First-principles data

Formula, Case, Method, Remark, Result
amorphous SiO2 surface with an OH density of 4.1 nm⁻², "reaction O-[C5H13O2Si]* + MoOCl4 → O-MoOCl3* + [C5H13O2Si]Cl at a full inhibitor layer of trimethoxy(propyl)silane (bound by Si(nPr)(OMe)3 + H* → SiC5H13O2* + CH4O; 2.8 per nm²), surface cell area 1.45 nm², p = 10 Pa", transition-state theory on optB88-vdW//r²SCAN+rVV10, not checked against measurements; one patch of a glass that a learned potential made; the slab has a lower form; with estimated vibrations, "Arrhenius activation energy E_a with the adsorbed state as initial state, T = 400 °C 1.82 eV; log10 of the surface reaction rate constant relative to the adsorbed state, k in s⁻¹, T = 400 °C -1.9; lg(k_rev/s⁻¹), T = 400 °C 3.8; base-10 logarithm of the product desorption rate constant in s⁻¹ at 400 °C 12.5; log10 of the reactive sticking coefficient at 400 °C -14.6"
isolated neutral F–Ge atom pair, "lowest-energy electronic solution found, vs. two non-interacting atoms", scalar-relativistic MP2, not checked against measurements, interaction energy at a separation of 0.15 Å 9672.1 eV; interaction energy at a separation of 0.2 Å 5529.1 eV; interaction energy at a separation of 0.25 Å 3525.5 eV; interaction energy at a separation of 0.3 Å 2349.8 eV; interaction energy at a separation of 0.35 Å 1584.6 eV; interaction energy at a separation of 0.4 Å 1098.8 eV
Se(NH2)⁺ + Br + 2e⁻ channel in electron ionization of gaseous SeBr(NH2), -, ωB97M-V//ωB97X-D3(BJ), not checked against measurements; spin-contaminated, thermochemical onset at 0 K 10.53 eV
fourth transition state in the aqueous cleavage of the Si-N bond of Si(NH2)2F-NHSiH3 (a cluster model of silicon nitride) by HF, "2 further explicit waters, etchant at 1 mol/L, associative path; at this point: H transfer", ωB97M-V/SMD//B3LYP-D4, -, Wiberg bond order (WBO) of the silicon–nitrogen bond to the leaving group 0.45; partial charge on the central Si from IAO population analysis 1.85 e; IAO charge q(N) of the leaving atom -0.95 e
otherwise H-passivated Si(110) surface, "reaction BH3(g) → BH2* + H* (dissociative adsorption) at two bonded surface atoms (bare Ge and bare Ge), 1.25 nm² simulation cell", transition-state theory on RPBE//r²SCAN+rVV10, r2SCAN+rVV10 missed its lab check on barriers, "log10[k(400 °C)/s⁻¹], starting from the adsorbed state 12.1"
bare anatase TiO2(101), "etch step PF3(g) → F (on 1 Ti) + PF2 (on 1 O and 1 Ti) (PF3 breaking its P-F bond), 1.16 nm² cell", rev-vdW-DF2//r²SCAN+rVV10, not checked against measurements, E_ads of the reactant (negative if bound) -0.40 eV; reaction energy ΔE_r (product relative to isolated reactants) -0.99 eV
Ni impurity at the Σ9 (221)[1-10] symmetric tilt grain boundary in face-centered cubic Rh, one impurity atom per 0.87 nm², PBEsol, the same calculation in r2SCAN missed its lab check, solute segregation energy to the lowest-energy site from a substitutional site in bulk Rh (negative if bound) -0.12 eV
Cd-substituted ZnO in the rocksalt structure (Cd cation-site fraction 8.33%), "fully relaxed, single Zn44Cd4O48 SQS", r²SCAN, the same calculation in r2SCAN+rVV10 missed its lab check, "energy difference from the wurtzite phase, E − E_wurtzite 196.0 meV per formula unit"